formula, symmetry, case, method, result
C1 Cd1 Cl1 K1 O3, "P-6m2, #187", -, SevenNet-l3i5+D3(BJ) (machine-learned potential), K0 48 GPa
Al5 Ir2 Nb1, "I4/mmm, #139", using the NbNi2Al5 cell parameters, DFT (PBEsol), c33 323.7 GPa; c44 141.3 GPa; Poisson's ratio νH in the Hill approximation 0.258; vL (polycrystal) 6.591 km/s; polycrystalline shear wave velocity 3.762 km/s; θD from elastic constants 519.7 K
Al3 Cd2 Ga1 Se8, "C2, #5", -, M06-2X, calculated band gap Eg 5.40 eV
MoGeO4, I41md, -, DFT (r2SCAN), density of states within about 0.4 eV of the Fermi energy 0.150 states/eV per atom; spin polarization near the Fermi level 95.11 %; maximum local spin moment 1.770 μB
C4H12F4O2Se2Sn2, "P-1, #2", -, rVV10, hole conductivity effective mass (directional harmonic mean) 2.595 m₀
B4N2PSb, Cm, -, vdW-DF-cx, density of states within about 0.2 eV of the Fermi energy 0.133 states/eV per atom
Br6 Cs2 Cu1 Ir1, "Fm-3m, #225", -, MACE-MPA-0 (machine-learned potential), volume 30.2 Å^3/atom
C4 Hf1 Si2 Zr1, "P3m1, #156", -, MS2, volume 13.1 Å^3/atom